crystal, case, functional, remark, result
otherwise Cl-covered Si(001)-(2×1) with SB steps (rebonded), "reaction Br* + H* → HBr(g) (recombinative desorption) at two neighbouring rebonded atoms at a step's foot (Si-Br and Si-H), 4.73 nm² supercell", transition-state theory on HSE06-D3(BJ)//r²SCAN+rVV10 with a ωB97M-V cluster correction, r2SCAN+rVV10 missed its lab check on barriers; the products lie above the transition state; the saddle may be that of another motion, log10 k (k in s⁻¹) at 400 °C -8.0; log10 k (k in s⁻¹) at 600 °C -2.9; log10 k (k in s⁻¹) at 800 °C 0.3; log10 k (k in s⁻¹) at 1000 °C 2.5
otherwise H-terminated Si(001)-(2×1), "reaction H2O(g) → OH* + H* (dissociative adsorption) at the two atoms of one dimer (bare Ge and bare Ge), 2.36 nm² supercell", transition-state theory on rev-vdW-DF2//r²SCAN+rVV10, r2SCAN+rVV10 missed its lab check on barriers, log10 k_ads→TS (k in s⁻¹) at 800 °C 9.3; log10 k_ads→TS (k in s⁻¹) at 1000 °C 9.7
clean (110)-oriented InP surface, "reaction Be (adatom) + In (top layer) → Be (top layer) + In (adatom) (an adatom's exchange into the top layer), 1.47 nm² supercell", transition-state theory on RPBE//r²SCAN+rVV10, not checked against measurements, log10 k (k in s⁻¹) at 400 °C 10.7; log10 k (k in s⁻¹) at 550 °C 11.1; log10 k (k in s⁻¹) at 700 °C 11.3
amorphous SiO2 with 1.4 free OH per nm², "etch step (*O)2SiF2 + HF(g) + HF(g) → (*O)SiF3 + *OH + HF(g) (HF breaking the Si-O back bond, with a second HF as the proton's relay; once the site has reacted with 1 HF), at the Si that starts bonded to F at 1.58, F at 1.58, O at 1.59 and O at 1.60 Å, whose 1.60 Å bond breaks, 1.45 nm² cell", transition-state theory on RPBE//r²SCAN+rVV10, "r2SCAN+rVV10 missed its lab check on barriers; a lower adsorbed state, with the proton already passed, may exist; one patch of a glass that a learned potential made; one site of one small amorphous model; the surface is metastable, as it has a lower form", log10 of the elementary-step rate constant in s⁻¹ from the adsorbed state at T = 25 °C -0.8; log10 of the elementary-step rate constant in s⁻¹ from the adsorbed state at T = 250 °C 4.5
otherwise H-covered 4H-SiC(0001) with bilayer steps, "reaction F* + H* → HF(g) (recombinative desorption) at an atom of a step's edge and a top atom bonded to it (C-F and Si-H), 2.62 nm² cell", transition-state theory on rev-vdW-DF2//r²SCAN+rVV10, r2SCAN+rVV10 missed its lab check on barriers, log10 k (k in s⁻¹) at 1100 °C 3.3; log10 k (k in s⁻¹) at 1350 °C 5.0; log10 k (k in s⁻¹) at 1600 °C 6.2
amorphous HfO2 with 6.7 OH per nm², "etch step *Hf + *OH + HF(g) + H2O(g) → *Hf-F + H2O(g) + H2O(g) (HF turning OH into H2O, with H2O as the proton's relay), 1.19 nm² cell", transition-state theory on HSE06-D3(BJ)//r²SCAN+rVV10, not checked against measurements; one patch of a glass that a learned potential made; the barrier may be largely the molecule's release from another site; the products lie above the transition state, "log10 k_ads→TS (s⁻¹) at 25 °C, adsorbed state as reactant 6.1; log10 k_ads→TS (s⁻¹) at 250 °C, adsorbed state as reactant 8.9; log10 k_ads→TS (s⁻¹) at 600 °C, adsorbed state as reactant 10.3"
amorphous InGaZnO4 with 6.9 OH/nm², "reaction O-ZnEt* + H2O → O-Zn(OH)* + C2H6 (co-reactant's ligand exchange; following O-H* + ZnEt2 → O-ZnEt* + C2H6; the grafted Zn is bonded to two O of the surface), 1.16 nm² supercell", transition-state theory on ωB97M-V//r²SCAN+rVV10, r2SCAN+rVV10 missed its lab check on barriers; one patch of a glass that a learned potential made; the barrier may be largely the molecule's release from another site, log10 k_ads→TS (k in s⁻¹) at 400 °C 2.1
bare Mo(110), "reaction WF5* → WF4* + F* (further dissociation; following WF6 → WF5* + F*; the grafted W is bonded to four Mo of the surface), 1.12 nm² cell", transition-state theory on RPBE//r²SCAN+rVV10, not checked against measurements, log10 k (k in s⁻¹) at 100 °C 9.2; log10 k (k in s⁻¹) at 200 °C 9.8; log10 k (k in s⁻¹) at 300 °C 10.2; log10 k (k in s⁻¹) at 400 °C 10.5
β-Si3N4(0001) surface with 6.0 NH2/nm² and 6.0 NH/nm², "reaction Ru(chd)(CO)3 → Ru(chd)(CO)2* + CO (neutral ligand's displacement; chd = 1,3-cyclohexadiene), 1.50 nm² supercell", transition-state theory on HSE06-D3(BJ)//r²SCAN+rVV10, not checked against measurements; a lower path may exist, log10 k_ads→TS (k in s⁻¹) at 100 °C -7.9; log10 k_ads→TS (k in s⁻¹) at 200 °C -3.4; log10 k_ads→TS (k in s⁻¹) at 300 °C -0.5; log10 k_ads→TS (k in s⁻¹) at 400 °C 1.6
"hydroxylated hexagonal La2O3(0001), with 10.0 OH per nm²", "reaction O-H* + O-HfCl3* → (O)2HfCl2* + HCl (later ligand exchange; following O-H* + HfCl4 → O-HfCl3* + HCl; the grafted Hf is bonded to one O and two OH of the surface), 1.20 nm² cell", transition-state theory on RPBE//r²SCAN+rVV10, r2SCAN+rVV10 missed its lab check on barriers; a lower path may exist; the products lie above the transition state; the saddle may be that of another motion, log10 k (k in s⁻¹) at 100 °C -3.6; log10 k (k in s⁻¹) at 200 °C 0.2; log10 k (k in s⁻¹) at 300 °C 2.6; log10 k (k in s⁻¹) at 400 °C 4.3
Ge(111) surface with each topmost Ge atom bonded to one H atom, "etch step (*Ge)3GeH + HF(g) + HF(g) → (*Ge)3GeF + HF(g) + H2(g) (HF replacing H, with a second HF as the proton's relay), cell area 1.25 nm²", transition-state theory on HSE06-D3(BJ)//r²SCAN+rVV10 with a CCSD(T) cluster correction, r2SCAN+rVV10 missed its lab check on barriers, log10 of the elementary-step rate constant in s⁻¹ from the adsorbed state at T = 25 °C -15.4; log10 of the elementary-step rate constant in s⁻¹ from the adsorbed state at T = 250 °C -3.8; log10 of the elementary-step rate constant in s⁻¹ from the adsorbed state at T = 600 °C 2.3
otherwise clean Si0.75Ge0.25(001)-2×1 with its in-plane lattice constant fixed to that of Si (strain −1.0%), "reaction H* + H* → H2(g) (recombinative desorption) at the two atoms of one dimer (Ge-H and Ge-H), 2.36 nm² supercell", transition-state theory on r²SCAN+rVV10, this method missed its lab check on barriers; a higher saddle may lie on the way; one random arrangement of the alloy; other bonds change too; the surface rearranged as it relaxed, log10 k (k in s⁻¹) at 400 °C -0.8; log10 k (k in s⁻¹) at 600 °C 2.5; log10 k (k in s⁻¹) at 800 °C 4.6; log10 k (k in s⁻¹) at 1000 °C 6.1
β-Ga2O3(010) without adsorbates, "reaction HfCl4 → HfCl3* + Cl* (dissociative adsorption), 1.37 nm² supercell", transition-state theory on r²SCAN+rVV10, this method missed its lab check on barriers, log10 k_ads→TS (k in s⁻¹) at 100 °C 10.0; log10 k_ads→TS (k in s⁻¹) at 200 °C 10.6; log10 k_ads→TS (k in s⁻¹) at 300 °C 10.9; log10 k_ads→TS (k in s⁻¹) at 400 °C 11.1